Computed values

PBE0-D3(BJ)//ωB97X-D3(BJ) predicts that the gas-phase dissociative ionization e⁻ + OEt → C2H5 + O⁺ + 2 e⁻ (parent molecule: ethoxyl radical) (remark: not checked against measurements; a structure keeps a stray imaginary mode) has a 0 K thermochemical threshold energy of 17.82 eV.
r2SCAN+rVV10 predicts that HfO2:Gd (Pca2₁, 6.25% cation-site substitution, 1.56% of O sites vacant for charge balance) ((001) film, 0% biaxial strain, one Hf30Gd2O63 SQS) has a mean Z* of Gd of 4.02 e, a mean Z* of Hf of 5.17 e and a mean Z* of O of -2.59 e.
r2SCAN with half a core hole gives an O atom (of a hydroxyl; neighbours In at 2.15 Å (which has 6 O), In at 2.25 Å (6 O), In at 2.51 Å (6 O); H at 0.991 Å; 0.99 Å from the defect) at interstitial H (charge +1; as a hydroxyl; nearest metals In at 2.5 Å, In at 2.7 Å, Ga at 2.7 Å, Ga at 2.9 Å and In at 3.1 Å) in amorphous InGaZnO4 (smeared by 1 eV, energy axis anchored to the peak position measured for ZnO) (remark: such values missed their lab check; a learned potential made the glass) an O K-edge absorption threshold (taken at a cross-section of 0.25 Mb) of 533.42 eV, a normalized first moment of the O K-edge XAS spectrum over 528–548 eV of 539.60 eV, an E_peak (O K-edge XAS, peak 1 of 2) of 535.2 eV and an E_peak (O K-edge XAS, 2nd of 2 peaks) of 540.4 eV.
RPBE-D3//r2SCAN+rVV10 gives atomic H adsorbed on Si(110), with one H on each top Si atom (areal density of adsorbates: 0.80 nm⁻²) (remark: not checked against measurements; at best metastable, as a reacted form is lower in r2SCAN+rVV10; a bond of the surface opens) an electronic adsorption energy ΔE_ads, exothermic negative of -0.99 eV and an E(adsorbate/surface) − E(surface) − ½E(H2) of 1.29 eV.
scalar-relativistic LDA predicts that the Sr–Ag pair (neutral atoms, isolated) (lowest electronic state found, relative to the separated-atom limit) (remark: not checked against measurements) has an interatomic potential energy U(r) at r = 2.2 Å of -0.294 eV, an interatomic potential energy U(r) at r = 2.4 Å of -1.199 eV and an interatomic potential energy U(r) at r = 2.6 Å of -1.596 eV.
rev-vdW-DF2 predicts that the surface reaction AlH(CH3)2* + TaBr5* ⟶ AlH(CH3)2Br* + TaBr4* on the Al-terminated Al3Ta(110) slab (remark: this method puts whole depositions too far uphill) has a reaction energy at infinite separation of the adsorbed species of -0.93 eV.
DFT-PBEsol gives perovskite (SrTiO3)_4 containing 1 substitutional Zr at Ti positions ((001) epilayer on SrRuO3 with no strain relaxation, space group P1, pseudocubic axes chosen so that a ≤ b) (remark: the same calculation in r2SCAN+rVV10 missed its lab check; functionals give different space groups; for one orientation of the dopants; the cell is polar, so this may be a frozen ferroelectric's response; r2SCAN+rVV10 missed a lab check of how strain shifts anatase's soft mode; omits the quantum motion that keeps real SrTiO3 non-polar) a soft TO mode frequency for E ∥ a of 32 cm-1, a soft-mode frequency ωs in the b direction of 32 cm-1, a frequency of the c-polarised soft phonon of 159 cm-1, a soft-mode fraction of the ionic dielectric constant along a of 0.26, a ratio of the soft-mode dielectric strength to the ionic permittivity along b of 0.28 and a proportion of the ionic dielectric response along c arising from the soft phonon of 0.31.
ωB97M-V//ωB97X-D3(BJ) predicts that neutral loss of OH on electron ionization of gaseous Re(OH)4 (products: Re(OH)3⁺ + OH + 2 e⁻) (remark: not checked against measurements; a ground state's spin is unsure) has a 0 K thermochemical threshold energy of 10.95 eV.